Computed values

r2SCAN predicts that Fe$_{3}$NiAl$_{4}$ (1 0 1) (Pmma, No. 51) has a WF of 4.3 eV.

r2SCAN predicts that Sc$_{3}$GeS$_{2}$ (0 1 0) (Immm, No. 71) has a WF of 3.2 eV.

r2SCAN gives B2 ScRu (2 1 1) (Pm$\bar{3}$m, No. 221) a WF of 3.7 eV.

r2SCAN predicts that Zr$_{19}$N$_{20}$ (1 2 0) (I4/m, No. 87) has a WF of 2.2 eV.

r2SCAN gives Pd$_{4}$Si (0 2 1) (Cmmm, No. 65) a WF of 4.8 eV.

r2SCAN+rVV10 predicts that Pt$_{3}$Te$_{7}$ (01$\bar{1}$1) (P$\bar{3}$, No. 147) has a WF of 4.8 eV.

r2SCAN gives the (001) surface of Ra4Nb6O13 (I4/mmm) a WF of 2.1 eV.

r2SCAN gives the (031) surface of Pt3Ga2GeSi3 (Pmmn) a WF of 4.8 eV.

r2SCAN gives the (12-30) surface of WSe (P63/m) a WF of 5.4 eV.

r2SCAN gives Ba$_{2}$ZnTaO$_{6}$ (2 1 0) (Fm$\bar{3}$m, No. 225) a WF of 5.4 eV.

r2SCAN predicts that FeOs (2 1 1) (Pm$\bar{3}$m, No. 221) has a WF of 4.7 eV.

r2SCAN gives WIr (2 1 0) (Pnma, No. 62) a WF of 4.8 eV.

r2SCAN gives AcInGe (0 4 1) (Cmcm, No. 63) a WF of 3.0 eV.

r2SCAN gives Os$_{3}$Ir (2 0 1) (Pmmn, No. 59) a WF of 5.2 eV.

r2SCAN gives Ba$_{2}$Sc$_{8}$Ir$_{5}$Cu$_{3}$ (0 0 1) (I4/mmm, No. 139) a WF of 2.4 eV.

r2SCAN gives Zr$_{6}$CuAu$_{2}$ (1 3 3) (Fmmm, No. 69) a WF of 3.9 eV.